First-principles data

| Compound | System | Functional | Remark | Result |
|---|---|---|---|---|
| amorphous In-Ga-Zn-O (In:Ga:Zn = 1:1:4) | Zn atom (with a share of the trapped electrons; neighbours O at 1.87, 2.00 and 2.49 Å; nearest metal Zn at 2.48 Å; 1.58 Å from the defect) at an O vacancy with one H 3.8 Å away (charge -1; as H on metal; the missing O was bonded to 1 In, 1 Ga and 2 Zn; the metals nearest to the vacant site are Zn at 1.6 Å, In at 1.6 Å, Zn at 2.1 Å, Zn at 2.4 Å and Ga at 2.9 Å) | r2SCAN | such values missed their lab check; a learned potential made the glass; it may ionize in a larger cell; metals trap two of the electrons, and in HSE06 such forms are almost never as stable as charge +1 | nuclear quadrupole coupling constant C_Q of ⁶⁷Zn 39.1 MHz; quadrupolar asymmetry parameter ηQ 0.54 |
| amorphous In-Ga-Zn-O (In:Ga:Zn = 2:3:1) | Zn atom (bonded to 4 O at 1.91 to 2.03 Å), quenched, defect-free, sample ID 6 | HSE06 on r²SCAN geometries | such values missed their lab check; a learned potential made the glass | nuclear quadrupole coupling constant C_Q of ⁶⁷Zn 13.3 MHz |
| a-GaZnO (Ga:Zn = 2:1) | Zn atom (bonded to 4 O at 1.89 to 2.02 Å), quenched, defect-free, sample ID 3 | r2SCAN | such values missed their lab check; a learned potential made the glass | nuclear quadrupole coupling constant C_Q of ⁶⁷Zn 18.0 MHz; quadrupolar asymmetry parameter ηQ 0.77 |
| a-GaZnO (Ga:Zn = 1:2) | Zn atom (bonded to 4 O; 3.14 Å from the defect) at an O vacancy (charge 0; the missing O was bonded to 4 Zn; nearest metals Zn at 1.4 Å, Zn at 1.4 Å, Zn at 1.7 Å, Zn at 3.1 Å and Zn at 3.4 Å) | LAK on r²SCAN geometries | such values missed their lab check; a learned potential made the glass | nuclear quadrupole coupling constant C_Q of ⁶⁷Zn 33.2 MHz |
| amorphous In-Ga-Zn-O (In:Ga:Zn = 5:1:6) | Zn atom (bonded to 5 O; 3.46 Å from the defect) at interstitial H (charge -1; as a hydroxyl; nearest metals Ga at 2.4 Å, In at 2.5 Å, Ga at 2.5 Å, Zn at 2.6 Å and Zn at 2.6 Å) | LAK on r²SCAN geometries | such values missed their lab check; a learned potential made the glass; it may ionize in a larger cell; metals trap two of the electrons, and in HSE06 such forms are almost never as stable as charge +1; includes a lasting rearrangement of the glass | nuclear quadrupole coupling constant C_Q of ⁶⁷Zn -26.5 MHz |
| amorphous In-Ga-Zn-O (In:Ga:Zn = 1:4:1) | Zn atom (bonded to 4 O at 1.92 to 2.05 Å), quenched, defect-free, sample ID 6 | r2SCAN | such values missed their lab check; a learned potential made the glass | nuclear quadrupole coupling constant C_Q of ⁶⁷Zn 23.7 MHz; quadrupolar asymmetry parameter ηQ 0.26 |
| amorphous In-Ga-Zn-O (In:Ga:Zn = 1:1:2) | Zn atom (bonded to 4 O; 3.44 Å from the defect) at an O vacancy holding one H (charge -1; as H on metal; the missing O was bonded to 1 In, 1 Ga and 2 Zn; nearest metals In at 2.0 Å, Zn at 2.0 Å, Zn at 2.1 Å, Ga at 2.2 Å and Zn at 3.4 Å) | r2SCAN | such values missed their lab check; a learned potential made the glass; metals trap two of the electrons, and in HSE06 such forms are almost never as stable as charge +1 | nuclear quadrupole coupling constant C_Q of ⁶⁷Zn -20.9 MHz; quadrupolar asymmetry parameter ηQ 0.34 |
| amorphous In-Zn oxide (In:Zn = 1:3) | Zn atom (bonded to 4 O; 3.86 Å from the defect) at interstitial H (charge +1; as a hydroxyl; nearest metals Zn at 2.4 Å, Zn at 2.5 Å, Zn at 2.7 Å, In at 2.8 Å and Zn at 3.0 Å) | LAK on r²SCAN geometries | such values missed their lab check; a learned potential made the glass | nuclear quadrupole coupling constant C_Q of ⁶⁷Zn -15.4 MHz |
| a-InZnO (In:Zn = 1:2) | Zn atom (bonded to 5 O at 1.95 to 2.46 Å), quenched, defect-free, sample ID 7 | HSE06 on r²SCAN geometries | such values missed their lab check; a learned potential made the glass | nuclear quadrupole coupling constant C_Q of ⁶⁷Zn 16.3 MHz |
| a-GaZnO (Ga:Zn = 1:1) | Zn atom (with a share of the trapped electrons; neighbours O at 1.94 and 1.98 Å; nearest metal Zn at 2.58 Å; 2.56 Å from the defect) at an O vacancy holding one H (charge -1; as H on metal; the missing O was bonded to 1 Ga and 3 Zn; nearest metals Ga at 1.8 Å, Zn at 2.6 Å, Zn at 2.6 Å, Zn at 2.7 Å and Ga at 2.8 Å) | HSE06 on r²SCAN geometries | such values missed their lab check; a learned potential made the glass; metals trap two of the electrons; includes a lasting rearrangement of the glass | nuclear quadrupole coupling constant C_Q of ⁶⁷Zn 42.2 MHz; quadrupolar asymmetry parameter ηQ 0.56 |
| a-InZnO (In:Zn = 1:5) | Zn atom (bonded to 5 O at 1.98 to 2.23 Å), quenched, defect-free, sample ID 5 | r2SCAN | such values missed their lab check; a learned potential made the glass | nuclear quadrupole coupling constant C_Q of ⁶⁷Zn 13.5 MHz; quadrupolar asymmetry parameter ηQ 0.26 |
| amorphous In-Ga-Zn-O (In:Ga:Zn = 3:2:1) | Zn atom (bonded to 5 O; to 4 O without the defect; 3.38 Å from the defect) at an O vacancy holding one H (charge -1; as H on metal; the missing O was bonded to 1 In, 2 Ga and 1 Zn; nearest metals Ga at 1.8 Å, Ga at 2.2 Å, In at 2.5 Å, Ga at 3.0 Å and Zn at 3.2 Å) | HSE06 on r²SCAN geometries | such values missed their lab check; a learned potential made the glass; it may ionize in a larger cell; metals trap two of the electrons, and in HSE06 such forms are almost never as stable as charge +1; includes a lasting rearrangement of the glass; the sign means little, as η is near 1 | nuclear quadrupole coupling constant C_Q of ⁶⁷Zn -20.7 MHz |
| amorphous In-Ga-Zn-O (In:Ga:Zn = 2:1:3) | Zn atom (neighbours O at 1.98, 2.04, 2.05 and 2.07 Å; nearest metal Ga at 2.86 Å; 2.27 Å from the defect) at an O vacancy (charge +2; the missing O was bonded to 1 In, 1 Ga and 2 Zn; nearest metals Zn at 2.1 Å, Zn at 2.3 Å, In at 2.4 Å, Ga at 2.4 Å and Zn at 3.3 Å) | HSE06 on r²SCAN geometries | such values missed their lab check; a learned potential made the glass | nuclear quadrupole coupling constant C_Q of ⁶⁷Zn 47.2 MHz; quadrupolar asymmetry parameter ηQ 0.17 |
| amorphous In-Ga-Zn-O (In:Ga:Zn = 3:1:2) | Zn atom (bonded to 4 O; 3.00 Å from the defect) at an O vacancy with one H 4.0 Å away (charge -1; as H on metal; the missing O was bonded to 2 In and 2 Zn; the metals nearest to the vacant site are In at 1.3 Å, In at 1.7 Å, In at 2.8 Å, Zn at 3.8 Å and Ga at 3.8 Å) | r2SCAN | such values missed their lab check; a learned potential made the glass; metals trap two of the electrons, and in HSE06 such forms are almost never as stable as charge +1 | nuclear quadrupole coupling constant C_Q of ⁶⁷Zn -10.3 MHz; quadrupolar asymmetry parameter ηQ 0.37 |
| a-GaZnO (Ga:Zn = 1:5) | Zn atom (bonded to 4 O; 2.55 Å from the defect) at an O vacancy (charge +2; the missing O was bonded to 4 Zn; nearest metals Zn at 2.1 Å, Zn at 2.4 Å, Zn at 2.6 Å, Zn at 3.0 Å and Ga at 3.2 Å) | HSE06 on r²SCAN geometries | such values missed their lab check; a learned potential made the glass; includes a lasting rearrangement of the glass; the sign means little, as η is near 1 | nuclear quadrupole coupling constant C_Q of ⁶⁷Zn 38.4 MHz |
| a-InZnO (In:Zn = 2:1) | Zn atom (bonded to 4 O; 3.64 Å from the defect) at an O vacancy holding one H (charge -1; as H on metal; the missing O was bonded to 3 In; nearest metals In at 1.8 Å, In at 2.0 Å, In at 3.0 Å, In at 3.5 Å and Zn at 3.5 Å) | LAK on r²SCAN geometries | such values missed their lab check; a learned potential made the glass; it may ionize in a larger cell; metals trap two of the electrons, and in HSE06 such forms are almost never as stable as charge +1; includes a lasting rearrangement of the glass | nuclear quadrupole coupling constant C_Q of ⁶⁷Zn 20.8 MHz |
| amorphous In-Ga-Zn-O (In:Ga:Zn = 1:3:6) | Zn atom (bonded to 4 O at 1.99 to 2.05 Å), quenched, defect-free, sample ID 7 | r2SCAN | such values missed their lab check; a learned potential made the glass | nuclear quadrupole coupling constant C_Q of ⁶⁷Zn -12.9 MHz; quadrupolar asymmetry parameter ηQ 0.76 |
| amorphous In-Ga-Zn-O (In:Ga:Zn = 5:1:3) | Zn atom (bonded to 4 O; 3.89 Å from the defect) at an O vacancy holding one H (charge -1; as H on metal; the missing O was bonded to 3 In and 1 Zn; nearest metals In at 1.6 Å, In at 2.0 Å, Zn at 2.1 Å, In at 2.7 Å and In at 3.4 Å) | LAK on r²SCAN geometries | such values missed their lab check; a learned potential made the glass; it may ionize in a larger cell; metals trap two of the electrons, and in HSE06 such forms are almost never as stable as charge +1 | nuclear quadrupole coupling constant C_Q of ⁶⁷Zn 18.9 MHz |
| amorphous In-Ga-Zn-O (In:Ga:Zn = 2:1:1) | Zn atom (bonded to 4 O; 3.28 Å from the defect) at interstitial H (charge -1; as H on metal; nearest metals In at 1.8 Å, Ga at 1.9 Å, Ga at 2.7 Å, Ga at 3.2 Å and In at 3.2 Å) | LAK on r²SCAN geometries | such values missed their lab check; a learned potential made the glass; the structure isn't a minimum in HSE06; usually not the lowest form at this charge; includes a lasting rearrangement of the glass | nuclear quadrupole coupling constant C_Q of ⁶⁷Zn 30.0 MHz |
| amorphous In-Ga-Zn-O (In:Ga:Zn = 10:1:1) | Zn atom (neighbours O at 1.93, 1.93, 1.96 and 2.08 Å; nearest metal In at 2.95 Å; 2.21 Å from the defect) at an O vacancy (charge +2; the missing O was bonded to 3 In and 1 Zn; nearest metals In at 2.0 Å, Zn at 2.2 Å, In at 2.2 Å, In at 2.9 Å and Zn at 3.1 Å) | r2SCAN | such values missed their lab check; a learned potential made the glass; includes a lasting rearrangement of the glass | nuclear quadrupole coupling constant C_Q of ⁶⁷Zn 22.0 MHz; quadrupolar asymmetry parameter ηQ 0.65 |
| amorphous InGaZnO4 of low density (5.24 g/cm³) | Zn atom (bonded to 5 O; 3.66 Å from the defect) at an O vacancy with one H 2.8 Å away (charge -1; as H on metal; the missing O was bonded to 2 Ga and 2 Zn; the metals nearest to the vacant site are Ga at 1.5 Å, Ga at 1.6 Å, Zn at 2.5 Å, Zn at 2.8 Å and Ga at 3.6 Å) | HSE06 on r²SCAN geometries | such values missed their lab check; a learned potential made the glass; metals trap two of the electrons, and in HSE06 such forms are almost never as stable as charge +1 | nuclear quadrupole coupling constant C_Q of ⁶⁷Zn 9.4 MHz |